{"compound": "OH-terminated amorphous SiO2 (4.1 OH nm⁻²)", "system": "band of the Si-Cl stretch of Cl bonded to Si (mixed with the skeletal bend at Si bonded to two C, Cl and O; one mode per cell) at the reacting site after the step O-H* + SiMe3Cl → O-SiMe2Cl* + CH4, lateral cell size 1.5 nm²", "method": "r2SCAN+rVV10", "remark": "one small patch, and a learned potential made the glass; the product may have lower forms; less sure, as it couples to atoms that were held", "fraction of the band's vibrational character from the assigned motion [%]": 65}